- Mg2ScPb (P4/mmm): r2SCAN density 5.548 g cm⁻³, average distance from each atom to its closest neighbor 3.122 angstrom, cell length a 4.415 angstrom, length of lattice vector c 4.619 angstrom, mean bond length between the Pb site and its 12 nearest neighbours 3.170 angstrom
- GeC2N2S2 (P-1, no. 2): r2SCAN+rVV10 density 2.357 g cm⁻³, average distance from each atom to its closest neighbor 1.413 angstrom, b 5.561 angstrom, length of lattice vector c 10.65 angstrom, mean bond length between the Ge site and its 2 nearest neighbours 1.961 angstrom
- RuNb2TiN2 (Imm2, no. 44): r2SCAN density 8.101 g cm⁻³, average distance from each atom to its closest neighbor 2.107 angstrom, cell length a 4.255 angstrom, b 4.305 angstrom, length of lattice vector c 8.119 angstrom, mean bond length between the Nb site and its 3 nearest neighbours 2.148 angstrom
- Mo6BGe2 (P-31m, no. 162): r2SCAN density 8.154 g cm⁻³, average distance from each atom to its closest neighbor 2.307 angstrom, cell length a 5.270 angstrom, length of lattice vector c 6.197 angstrom, average distance from Ge to its 6 nearest neighbors 2.671 angstrom, average distance from B to its 6 nearest neighbors 2.203 angstrom
- HfAg3LiSe4 (P-43m, no. 215): r2SCAN density 5.769 g cm⁻³, average distance from each atom to its closest neighbor 2.617 angstrom, cell length a 6.192 angstrom, mean bond length between the Hf site and its 4 nearest neighbours 2.564 angstrom
- cubic perovskite CsMgCl3 (Pm-3m): r2SCAN density 3.362 g cm⁻³, average distance from each atom to its closest neighbor 2.744 angstrom, cell length a 5.068 angstrom, mean bond length between the Mg site and its 6 nearest neighbours 2.534 angstrom; vs observed: CsMgCl3 (hexagonal, CsNiCl3 type, P63/mmc): density 3.07 g/cm³ (single crystal, directly measured density)
- Hf2ZrTe4SSe (Cm): r2SCAN+D3(BJ) density 6.857 g cm⁻³, average distance from each atom to its closest neighbor 2.711 angstrom, cell length a 14.88 angstrom, b 3.860 angstrom, length of lattice vector c 9.476 angstrom, cell angle beta (conventional cell) 107.9 deg
- TiNbMoRu (F-43m): r2SCAN density 9.007 g cm⁻³, average distance from each atom to its closest neighbor 2.725 angstrom, cell length a 6.292 angstrom, mean bond length between the Ru site and its 8 nearest neighbours 2.725 angstrom
- CsCl-type SrTe (Pm-3m): HSE06 density 5.311 g cm⁻³, average distance from each atom to its closest neighbor 3.522 angstrom, cell length a 4.067 angstrom, mean bond length between the Sr site and its 8 nearest neighbours 3.522 angstrom; vs observed: SrTe (rock-salt, Fm-3m): density 4.83 g/cm³
- RbCs2AsF6 (Fm-3m, no. 225), uniaxially strained by +0.8% along [110]: HSE06 density 4.164 g cm⁻³, average distance from each atom to its closest neighbor 2.380 angstrom, shortest Cs–X distance (X in the first shell) 3.356 angstrom, distance from cesium to the furthest atom in its first coordination sphere 3.406 angstrom, mean transverse strain ε_trans -0.293 %
- AlInLaGe2 (P3m1, no. 156): PBEsol density 5.965 g cm⁻³, average distance from each atom to its closest neighbor 2.747 angstrom, cell length a 4.458 angstrom, length of lattice vector c 6.889 angstrom, mean bond length between the La site and its 6 nearest neighbours 3.127 angstrom
- B2Al4N5As (P3m1, no. 156): r2SCAN density 3.535 g cm⁻³, average distance from each atom to its closest neighbor 1.781 angstrom, cell length a 2.891 angstrom, length of lattice vector c 17.82 angstrom, average distance from the N site to its first coordination shell 1.789 angstrom
- MoHf2 (C2/m, no. 12): r2SCAN density 12.66 g cm⁻³, average distance from each atom to its closest neighbor 2.836 angstrom, cell length a 4.776 angstrom, b 4.777 angstrom, length of lattice vector c 5.728 angstrom, cell angle beta (conventional cell) 114.6 deg
- Ti2HfS6 (C2/m, no. 12): r2SCAN+D3(BJ) density 4.256 g cm⁻³, average distance from each atom to its closest neighbor 2.428 angstrom, cell length a 13.01 angstrom, b 3.490 angstrom, length of lattice vector c 8.348 angstrom, cell angle beta (conventional cell) 106.2 deg
- Be4NaP3 (R-3m, no. 166): r2SCAN density 2.195 g cm⁻³, average distance from each atom to its closest neighbor 2.229 angstrom, cell length a 3.637 angstrom, length of lattice vector c 30.10 angstrom, average distance from the P site to its first coordination shell 2.241 angstrom
- VW2Ti3 (P4/mmm, no. 123): r2SCAN (remark: not the ground state; doubtful) density 9.955 g cm⁻³, average distance from each atom to its closest neighbor 2.719 angstrom, cell length a 3.164 angstrom, length of lattice vector c 9.371 angstrom, average distance from the Ti site to its first coordination shell 2.868 angstrom